Relaxed structures from a DFT study of Fe on Al's site at the threading mixed (a+c) dislocation in AlN (P63mc)

They can include metastable forms and reference structures, such as a clean host or a free molecule. Learned potentials proposed many of the starting structures, and made any amorphous part.

The defect in the dipole's cell (Al335FeN336, charge +1, net moment 4 μB), relaxed in r2SCAN:
672
Lattice="18.421 -18.8895 1.8583 18.7425 18.8895 -2.6399 0 0 9.9566" pbc="T T T"
N 22.89 11.657 -1.551
N 16.702 11.749 -1.481
Al 27.502 7.229 -1.389
N 19.826 11.701 -1.435
N 15.286 14.516 -1.383
Al 25.941 9.854 -1.264
N 18.453 14.425 -1.264
N 21.546 14.378 -1.293
Al 24.438 7.212 -1.068
Al 13.5 9.944 -1.15
Al 26.077 4.588 -1.02
Al 15.113 7.205 -0.999
Al 22.874 9.875 -1
Al 24.458 12.521 -1.024
N 20.372 17.099 -0.992
N 17.285 17.159 -0.99
Al 18.26 7.217 -0.885
Al 21.368 7.205 -0.907
Al 16.653 9.924 -0.947
Al 19.784 9.898 -0.896
Al 15.135 12.661 -0.945
Al 27.88 2.024 -0.753
Al 16.837 4.516 -0.796
Al 19.96 4.52 -0.764
Al 23.041 4.523 -0.831
Al 18.295 12.604 -0.807
Al 21.401 12.571 -0.832
Al 34.476 0.981 -0.669
Al 31.371 1.283 -0.708
Al 24.84 1.851 -0.658
Al 18.681 1.819 -0.574
Al 21.767 1.819 -0.592
Al 16.942 15.335 -0.621
Al 20.057 15.284 -0.592
Al 29.577 -0.505 -0.543
Al 23.588 -0.881 -0.37
Al 26.659 -0.807 -0.377
N 31.868 4.694 -0.311
Al 18.89 18.008 -0.293
Al 25.459 -3.569 -0.097
Al 9.436 0.453 -0.079
Al 33.414 3.709 -0.115
N 30.395 -4.277 -0.01
Al 6.544 0.776 0.045
Al 3.485 0.865 0.049
N 7.093 4.415 -0.02
Al 28.648 -3.47 0.125
Al 27.193 -6.249 0.195
Al 13.179 -3.683 0.234
N 8.839 7.102 0.304
Al 5.427 3.536 0.38
N 29.075 4.579 0.426
N 10.376 4.271 0.48
N 27.465 7.225 0.492
N 10.411 9.921 0.464
Al 30.361 -6.129 0.554
N 8.715 -4.67 0.63
Al 8.618 3.433 0.597
N 25.906 9.871 0.621
Al 11.769 -6.372 0.711
Al 7.197 6.208 0.699
N 11.968 7.119 0.656
N 7.173 -7.281 0.792
Fe 30.606 3.671 0.775
N 24.427 7.206 0.82
N 13.523 9.949 0.768
N 32.618 -1.572 0.883
N 26.08 4.557 0.862
Al 29.05 6.409 0.924
N 15.129 7.194 0.914
N 22.854 9.886 0.892
N 24.412 12.555 0.863
Al 10.262 -9.019 0.986
Al 10.27 -3.875 0.998
N 13.681 4.411 0.965
Al 10.365 6.124 1.044
N 18.272 7.21 1.019
N 21.371 7.201 0.989
Al 27.48 9.001 1.049
N 16.664 9.929 0.961
N 19.78 9.906 1.003
N 15.153 12.679 0.964
Al 32.21 -3.411 1.076
N 27.921 1.941 1.135
N 16.859 4.495 1.112
N 19.981 4.506 1.136
N 23.056 4.508 1.062
N 18.282 12.624 1.096
N 21.37 12.596 1.065
Al 8.744 -6.415 1.203
N 5.814 -4.578 1.159
N 34.47 1.037 1.239
N 31.355 1.475 1.208
N 24.871 1.826 1.243
Al 11.941 8.973 1.2
N 29.558 -0.56 1.337
N 12.501 1.609 1.327
N 15.609 1.761 1.316
N 18.706 1.801 1.329
N 21.794 1.803 1.309
Al 25.991 6.348 1.334
N 20.007 15.32 1.309
N 16.901 15.362 1.284
Al 27.611 3.717 1.447
Al 13.559 6.258 1.419
Al 24.41 8.986 1.378
Al 13.52 11.783 1.361
N 7.786 -1.971 1.491
N 20.531 -0.908 1.54
N 23.614 -0.899 1.53
N 26.673 -0.84 1.52
Al 12.164 3.438 1.541
Al 15.078 9.023 1.46
Al 22.907 11.653 1.537
N 4.713 -1.838 1.593
N 11.315 -1.337 1.628
N 14.353 -0.998 1.635
N 17.444 -0.919 1.572
Al 34.253 -0.802 1.585
Al 16.716 6.315 1.599
Al 19.84 6.313 1.638
Al 22.931 6.308 1.554
Al 18.221 9.015 1.58
Al 21.331 8.992 1.554
Al 16.69 11.729 1.588
Al 19.824 11.689 1.643
N 18.84 18.051 1.604
N 22.318 -14.388 1.703
N 19.2 -14.339 1.715
Al 7.377 -3.752 1.722
N 22.353 -3.619 1.743
Al 31.316 -0.522 1.737
Al 15.324 3.582 1.719
Al 24.617 3.635 1.66
Al 15.257 14.459 1.678
N 19.251 -3.614 1.759
N 25.486 -3.594 1.812
N 9.41 0.484 1.785
Al 18.453 3.614 1.78
Al 21.551 3.612 1.761
N 33.381 3.792 1.76
Al 18.433 14.394 1.809
Al 21.533 14.356 1.79
Al 18.827 -17.982 1.926
N 16.146 -14.268 1.868
N 20.932 -11.686 1.867
N 24.081 -11.735 1.929
N 22.553 -9.019 1.936
N 20.946 -6.316 1.88
N 24.072 -6.321 1.923
N 16.178 -3.635 1.866
N 6.551 0.815 1.935
N 3.5 0.894 1.947
Al 26.449 0.981 1.9
Al 29.504 1.27 1.888
N 17.836 -11.643 1.965
N 19.434 -8.99 1.958
N 17.848 -6.307 1.963
Al 4.384 -3.647 1.97
N 28.668 -3.479 2.023
Al 14.128 0.833 2.01
Al 17.199 0.897 1.994
Al 20.283 0.906 1.982
Al 23.368 0.916 1.951
Al 33.035 2.007 2.011
N 16.347 -8.977 2.129
N 25.699 -9.026 2.061
N 27.222 -6.261 2.106
N 13.153 -3.761 2.101
Al 17.272 17.117 2.085
Al 20.351 17.07 2.084
Al 20.728 -15.299 2.201
N 14.768 -11.604 2.241
N 14.782 -6.341 2.186
Al 19.022 -1.802 2.213
Al 22.106 -1.802 2.193
Al 25.195 -1.77 2.208
Al 28.283 -1.651 2.208
Al 11.17 0.521 2.172
Al 17.661 -15.26 2.277
Al 15.949 -1.824 2.284
Al 9.478 -1.481 2.326
Al 6.333 -1.02 2.27
Al 3.23 -0.927 2.321
N 5.448 3.571 2.287
Al 19.376 -12.58 2.442
Al 22.475 -12.617 2.419
Al 20.821 -4.507 2.383
Al 23.94 -4.5 2.41
Al 12.897 -1.97 2.393
Al 20.988 -9.902 2.51
N 13.271 -8.973 2.452
Al 19.411 -7.197 2.526
Al 22.512 -7.212 2.499
N 30.409 -6.13 2.476
Al 17.746 -4.504 2.456
N 8.63 3.435 2.486
N 30.383 3.832 2.5
Al 16.322 -12.53 2.63
Al 17.906 -9.875 2.615
Al 24.109 -9.93 2.557
Al 25.652 -7.197 2.608
N 11.717 -6.346 2.59
Al 27.117 -4.42 2.561
Al 8.186 1.593 2.642
Al 5.103 1.741 2.646
Al 2.019 1.8 2.644
N 7.225 6.226 2.608
N 11.732 -11.597 2.683
Al 16.35 -7.198 2.693
Al 14.721 -4.549 2.654
Al 27.25 -9.946 2.754
N 10.143 -3.667 2.769
Al 32.015 4.672 2.773
N 28.969 6.374 2.795
Al 14.847 -9.848 2.878
N 10.21 -9.001 2.866
Al 28.803 -7.12 2.87
N 27.429 8.98 2.935
Al 13.302 -12.475 3.039
Al 13.301 -7.204 3.013
N 32.163 -3.42 2.959
Al 7.098 4.375 3.043
N 10.421 6.127 2.966
N 8.689 -6.367 3.082
Al 11.704 -4.555 3.103
Al 30.432 -4.301 3.074
N 11.976 8.964 3.117
N 25.94 6.313 3.222
Al 11.796 -9.846 3.275
N 27.528 3.68 3.297
N 13.587 6.244 3.33
N 24.374 8.968 3.267
N 13.545 11.795 3.279
N 12.145 3.449 3.433
N 22.894 6.282 3.449
Al 8.81 7.089 3.365
N 15.095 9.022 3.37
N 22.89 11.658 3.427
Al 10.264 -7.247 3.454
N 34.21 -0.764 3.475
Al 29.039 4.676 3.526
N 16.713 6.302 3.504
N 19.819 6.296 3.539
N 18.219 9.015 3.484
N 21.314 8.984 3.451
Al 10.384 9.913 3.526
N 16.702 11.749 3.497
N 19.825 11.701 3.543
N 7.278 -3.669 3.588
N 31.288 -0.519 3.6
N 15.304 3.561 3.626
N 24.558 3.594 3.553
Al 10.424 4.298 3.566
Al 27.487 7.251 3.6
N 15.286 14.514 3.595
Al 8.832 -4.626 3.747
N 18.422 3.589 3.684
N 21.508 3.581 3.661
Al 11.951 7.127 3.716
Al 25.937 9.86 3.715
N 18.453 14.425 3.715
N 21.545 14.378 3.685
N 18.836 -17.948 3.828
N 26.432 0.955 3.8
N 29.534 1.352 3.779
Al 13.5 9.944 3.829
Al 7.22 -7.261 3.888
N 4.317 -3.603 3.862
N 14.102 0.798 3.905
N 17.165 0.864 3.894
N 20.244 0.873 3.883
N 23.33 0.88 3.852
N 33.01 2.048 3.884
Al 24.433 7.214 3.911
Al 32.624 -1.659 3.954
N 11.152 0.552 4.048
Al 13.658 4.453 4.026
Al 26.057 4.586 3.97
Al 15.113 7.205 3.979
Al 16.653 9.924 4.032
Al 22.873 9.876 3.978
Al 24.457 12.523 3.954
Al 15.135 12.661 4.033
N 20.372 17.099 3.986
N 17.284 17.159 3.989
N 20.741 -15.271 4.104
N 18.982 -1.836 4.113
N 22.071 -1.834 4.094
N 25.168 -1.801 4.11
N 28.255 -1.68 4.098
Al 23.033 4.523 4.15
Al 18.259 7.217 4.093
Al 21.367 7.205 4.072
Al 19.784 9.899 4.082
Al 21.4 12.572 4.147
N 17.659 -15.228 4.172
N 15.909 -1.863 4.181
N 9.422 -1.382 4.229
N 6.275 -0.967 4.172
N 3.174 -0.881 4.221
Al 27.884 2.037 4.234
Al 16.836 4.516 4.182
Al 19.958 4.52 4.214
Al 18.294 12.604 4.172
N 19.372 -12.561 4.339
N 22.486 -12.595 4.322
Al 5.827 -4.599 4.256
N 17.704 -4.532 4.35
N 20.793 -4.528 4.283
N 23.928 -4.519 4.317
N 12.879 -2.024 4.272
Al 34.48 0.977 4.311
Al 31.402 1.239 4.292
Al 24.841 1.851 4.324
N 20.981 -9.894 4.41
N 19.386 -7.206 4.422
N 22.504 -7.217 4.403
Al 12.502 1.674 4.397
Al 15.591 1.792 4.39
Al 18.681 1.819 4.405
Al 21.767 1.819 4.387
Al 16.941 15.336 4.357
Al 20.057 15.285 4.387
N 16.303 -12.508 4.517
N 17.883 -9.869 4.508
N 24.12 -9.923 4.465
N 25.663 -7.205 4.521
N 14.66 -4.586 4.538
N 27.122 -4.444 4.477
Al 29.571 -0.488 4.455
N 8.134 1.655 4.534
N 1.97 1.842 4.544
N 5.059 1.788 4.545
Al 17.36 -17.039 4.554
N 16.307 -7.211 4.582
Al 7.734 -2.044 4.589
Al 17.425 -0.895 4.649
Al 20.507 -0.891 4.617
Al 23.588 -0.881 4.609
Al 26.657 -0.806 4.604
N 31.847 4.649 4.637
N 27.278 -9.953 4.671
Al 4.684 -1.87 4.67
Al 11.286 -1.214 4.723
Al 14.339 -0.954 4.71
Al 18.889 18.009 4.685
Al 19.244 -14.372 4.797
Al 22.343 -14.417 4.777
N 14.808 -9.85 4.765
N 28.837 -7.132 4.788
Al 19.237 -3.596 4.838
Al 22.331 -3.602 4.817
N 13.261 -12.465 4.915
Al 20.95 -11.698 4.946
N 13.242 -7.232 4.897
Al 25.459 -3.568 4.883
Al 9.435 0.453 4.899
Al 33.413 3.696 4.857
Al 16.222 -14.303 4.962
Al 24.077 -11.748 4.998
Al 19.447 -8.987 5.039
Al 22.549 -9.017 5.011
Al 17.855 -6.292 5.047
Al 20.938 -6.304 4.958
Al 24.053 -6.307 4.996
N 11.619 -4.633 4.972
N 30.394 -4.279 4.967
Al 16.177 -3.607 4.951
Al 6.544 0.776 5.023
Al 3.485 0.865 5.027
N 7.093 4.415 4.959
Al 17.877 -11.655 5.051
Al 25.679 -9.027 5.129
Al 28.652 -3.47 5.105
N 11.745 -9.871 5.156
Al 16.38 -8.969 5.219
Al 27.194 -6.248 5.174
Al 13.179 -3.682 5.212
Al 14.842 -11.608 5.339
N 10.206 -7.278 5.333
Al 14.804 -6.317 5.281
N 8.839 7.103 5.283
Al 5.427 3.536 5.358
N 29.003 4.636 5.364
N 10.411 9.922 5.443
Al 13.319 -8.975 5.548
Al 30.361 -6.129 5.532
N 10.375 4.271 5.458
N 27.457 7.242 5.48
N 8.715 -4.667 5.609
Al 8.618 3.433 5.575
N 11.968 7.119 5.634
N 25.904 9.876 5.601
Al 11.769 -6.369 5.689
Al 30.571 3.821 5.727
Al 7.197 6.208 5.677
N 13.523 9.95 5.746
Al 11.799 -11.603 5.788
N 7.172 -7.278 5.77
N 24.421 7.209 5.797
N 24.411 12.557 5.842
N 32.615 -1.578 5.86
N 13.681 4.411 5.943
N 26.067 4.557 5.851
Al 29.035 6.402 5.91
N 15.129 7.195 5.892
N 16.664 9.929 5.939
N 22.852 9.887 5.87
N 15.153 12.68 5.943
Al 10.258 -9.013 5.964
Al 10.27 -3.872 5.977
N 23.051 4.508 6.043
Al 10.365 6.124 6.022
N 18.271 7.21 5.997
N 21.369 7.201 5.967
Al 27.478 9.01 6.034
N 19.779 9.907 5.982
N 21.369 12.597 6.043
N 5.813 -4.577 6.138
Al 32.212 -3.41 6.059
N 27.933 1.969 6.119
N 16.858 4.495 6.09
N 19.979 4.506 6.115
N 18.282 12.624 6.074
Al 8.743 -6.412 6.182
N 34.476 1.039 6.217
N 31.399 1.409 6.18
N 24.872 1.825 6.221
Al 11.941 8.974 6.178
N 29.548 -0.529 6.325
N 12.501 1.609 6.306
N 15.609 1.761 6.294
N 18.706 1.8 6.307
N 21.795 1.803 6.287
Al 25.985 6.352 6.312
Al 13.52 11.784 6.34
N 20.007 15.32 6.287
N 16.901 15.363 6.262
Al 27.634 3.758 6.423
Al 13.559 6.258 6.398
Al 15.078 9.023 6.438
Al 24.408 8.988 6.356
N 17.31 -16.997 6.451
N 7.785 -1.97 6.47
N 20.531 -0.908 6.518
N 23.612 -0.9 6.509
N 26.67 -0.836 6.497
Al 12.164 3.437 6.519
Al 22.929 6.309 6.533
Al 21.331 8.992 6.533
Al 22.906 11.654 6.515
N 4.713 -1.837 6.571
N 11.314 -1.337 6.606
N 14.352 -0.998 6.613
N 17.443 -0.92 6.551
Al 34.249 -0.8 6.561
Al 24.614 3.634 6.639
Al 16.716 6.315 6.577
Al 19.84 6.313 6.617
Al 18.22 9.015 6.559
Al 16.69 11.73 6.566
Al 19.824 11.689 6.622
N 18.841 18.051 6.583
N 22.317 -14.388 6.681
N 19.198 -14.34 6.693
Al 7.376 -3.75 6.701
N 19.251 -3.615 6.738
N 22.353 -3.619 6.721
Al 31.312 -0.51 6.715
Al 15.324 3.582 6.697
Al 21.55 3.612 6.74
N 33.385 3.79 6.725
Al 15.258 14.461 6.657
N 16.143 -14.271 6.845
N 20.932 -11.686 6.846
N 16.178 -3.636 6.844
N 25.486 -3.592 6.791
N 9.41 0.484 6.763
Al 18.453 3.614 6.758
Al 18.434 14.394 6.788
Al 21.533 14.356 6.768
Al 18.827 -17.982 6.905
N 24.081 -11.735 6.907
N 17.834 -11.645 6.943
N 19.433 -8.991 6.936
N 22.553 -9.019 6.915
N 17.847 -6.309 6.941
N 20.945 -6.317 6.858
N 24.072 -6.32 6.901
Al 4.383 -3.646 6.948
N 6.551 0.816 6.913
N 3.5 0.895 6.926
Al 23.37 0.916 6.929
Al 26.464 0.991 6.87
Al 29.554 1.356 6.892
N 25.699 -9.025 7.04
N 28.67 -3.472 7
Al 14.128 0.832 6.988
Al 17.199 0.897 6.972
Al 20.283 0.905 6.96
Al 33.029 2.01 6.992
N 16.345 -8.981 7.109
N 27.223 -6.259 7.084
N 13.154 -3.761 7.08
Al 17.273 17.119 7.062
Al 20.351 17.071 7.062
Al 20.728 -15.299 7.18
N 14.767 -11.614 7.223
N 14.782 -6.343 7.165
Al 19.021 -1.803 7.192
Al 22.105 -1.802 7.171
Al 25.195 -1.766 7.187
Al 28.285 -1.636 7.181
Al 6.333 -1.019 7.248
Al 11.171 0.521 7.151
Al 17.66 -15.261 7.257
Al 15.949 -1.825 7.263
Al 9.477 -1.479 7.304
Al 3.23 -0.927 7.299
N 5.448 3.571 7.265
Al 19.376 -12.581 7.421
Al 22.475 -12.617 7.397
N 13.271 -8.976 7.431
Al 17.745 -4.505 7.434
Al 20.821 -4.507 7.361
Al 23.941 -4.499 7.388
Al 12.897 -1.97 7.372
Al 20.987 -9.902 7.488
Al 24.109 -9.93 7.535
Al 19.41 -7.198 7.504
Al 22.512 -7.211 7.477
N 30.409 -6.128 7.455
Al 27.119 -4.415 7.538
N 8.63 3.436 7.465
N 30.46 3.683 7.499
Al 16.323 -12.535 7.612
Al 17.906 -9.877 7.594
Al 25.652 -7.196 7.586
N 11.719 -6.347 7.568
Al 14.721 -4.55 7.633
Al 8.186 1.593 7.621
Al 5.103 1.741 7.624
Al 2.019 1.8 7.623
N 7.225 6.226 7.587
N 11.731 -11.602 7.662
Al 27.25 -9.946 7.732
Al 16.349 -7.201 7.672
N 10.144 -3.668 7.749
N 10.211 -9 7.844
Al 28.803 -7.119 7.848
Al 31.987 4.616 7.778
N 28.985 6.337 7.795
Al 14.845 -9.854 7.859
N 32.164 -3.418 7.942
N 10.421 6.127 7.945
N 27.434 8.971 7.918
Al 13.298 -12.495 8.011
Al 13.301 -7.207 7.991
Al 7.098 4.375 8.021
N 8.689 -6.367 8.061
Al 11.704 -4.556 8.081
Al 30.432 -4.298 8.053
N 11.976 8.964 8.095
N 25.941 6.315 8.196
N 24.375 8.967 8.245
Al 11.796 -9.851 8.253
N 27.577 3.702 8.308
N 13.587 6.244 8.308
Al 8.81 7.089 8.343
N 15.095 9.022 8.349
N 13.545 11.795 8.257
Al 10.265 -7.247 8.432
N 12.145 3.449 8.412
N 22.896 6.282 8.428
N 21.314 8.984 8.429
N 34.214 -0.761 8.452
N 24.57 3.596 8.532
Al 10.425 4.299 8.545
Al 29.181 4.594 8.464
N 16.713 6.302 8.483
N 19.819 6.296 8.517
N 18.22 9.015 8.462
Al 10.384 9.913 8.504
N 7.278 -3.668 8.567
N 31.297 -0.505 8.586
N 15.304 3.561 8.604
N 21.512 3.581 8.64
Al 8.832 -4.626 8.725
N 18.423 3.589 8.662
Al 11.951 7.127 8.694
N 18.837 -17.948 8.807
N 4.316 -3.602 8.84
N 23.329 0.88 8.831
N 26.424 0.955 8.772
N 29.507 1.307 8.776
Al 7.219 -7.258 8.868
Al 32.627 -1.65 8.93
N 14.102 0.798 8.884
N 17.165 0.864 8.872
N 20.244 0.873 8.861
N 33.012 2.059 8.874
N 11.152 0.551 9.026
Al 13.658 4.453 9.004
N 20.741 -15.271 9.082
N 18.982 -1.836 9.091
N 22.071 -1.834 9.073
N 25.168 -1.801 9.089
N 28.252 -1.691 9.077
N 17.661 -15.227 9.152
Al 5.827 -4.598 9.235
N 15.909 -1.864 9.159
N 9.422 -1.381 9.207
N 6.274 -0.967 9.151
N 3.174 -0.881 9.2
N 19.372 -12.561 9.317
N 22.486 -12.594 9.3
N 17.703 -4.533 9.328
N 20.792 -4.529 9.261
N 23.927 -4.519 9.295
N 12.879 -2.025 9.251
N 20.981 -9.894 9.388
N 24.12 -9.924 9.443
N 19.385 -7.207 9.401
N 22.504 -7.218 9.381
Al 12.502 1.674 9.376
Al 15.591 1.792 9.368
Al 17.359 -17.039 9.533
N 16.305 -12.511 9.497
N 17.883 -9.87 9.486
N 25.663 -7.206 9.499
N 14.66 -4.587 9.517
N 27.121 -4.446 9.455
N 8.134 1.655 9.512
N 1.971 1.842 9.523
N 5.059 1.788 9.524
N 27.278 -9.953 9.649
N 16.306 -7.214 9.56
Al 7.734 -2.044 9.568
Al 4.684 -1.87 9.649
Al 17.425 -0.895 9.628
Al 20.507 -0.891 9.595
N 14.806 -9.86 9.743
Al 11.286 -1.214 9.701
Al 14.339 -0.954 9.689
Al 19.244 -14.372 9.775
Al 22.343 -14.417 9.755
N 28.837 -7.132 9.767
Al 19.236 -3.597 9.816
Al 22.331 -3.602 9.795
Al 16.216 -14.307 9.937
N 13.259 -12.502 9.887
Al 20.95 -11.698 9.924
N 13.242 -7.237 9.875
Al 20.938 -6.304 9.936
Al 16.177 -3.608 9.929
Al 17.877 -11.656 10.03
Al 24.077 -11.748 9.976
Al 19.447 -8.987 10.017
Al 22.549 -9.017 9.989
Al 17.854 -6.293 10.025
Al 24.053 -6.307 9.974
N 11.62 -4.636 9.951
N 11.747 -9.882 10.135
Al 25.679 -9.027 10.107
Al 16.377 -8.974 10.197
Al 14.833 -11.624 10.312
N 10.207 -7.283 10.312
Al 14.804 -6.319 10.259
Al 13.318 -8.981 10.525
Al 11.806 -11.62 10.761
N 17.311 -16.996 11.431
